a free-standing (011) film of 8 cation layers cut from polar orthorhombic (Pca21) Hf0.5Zr0.5O2, polar axis c, Hf and Zr in alternate planes, at -3% biaxial strain, bare, faces named by its polarization as cut by r2SCAN on r2SCAN+rVV10 geometries (remark: not checked against measurements; the film left that phase as it relaxed, and what it became depends on the search) -> excess energy per surface area (mean of both faces, relative to the equally strained crystal) 1.282 J/m², energy relative to the bulk monoclinic (P21/c) phase without strain 494.3 meV per cation, vacuum level at the polarization's positive face minus that at its negative face 0.00 eV
unsupported (101) nanosheet comprising 8 cationic layers of orthorhombic Pca21-ZrO2, polar axis along c, 3 HF adsorbed on each surface per 37 Å² cell by one-shot HSE06 on r2SCAN+rVV10 orbitals and geometries (remark: not checked against measurements; includes the effect of the field from its faces' net charge; it may have no barrier to the lower form; only metastable) -> excess energy per surface area (mean of both faces, relative to the crystal and free HF at 0 K) -0.628 J/m², energy relative to the bulk monoclinic (P21/c) phase and free HF at 0 K -119.3 meV per cation, energy change from the bare film (per HF taken up, negative if favorable) -1.858 eV
a free-standing (101) film of 8 cation layers cut from polar orthorhombic (Pca21) HfO2, polar axis c, with 1 × (O replaced by 2 F) on each face per 36 Å² cell by LDA on r2SCAN+rVV10 geometries (remark: not checked against measurements; includes the effect of the field from its faces' net charge; it may have no barrier to the lower form; only metastable) -> excess energy per surface area (mean of both faces, relative to the crystal and free HF and H2O at 0 K) 0.751 J/m², energy relative to the bulk monoclinic (P21/c) phase and free HF and H2O at 0 K 262.0 meV per cation, energy change from the bare film (per O replaced by 2 F, taking up HF and giving off H2O, negative if favorable) -3.304 eV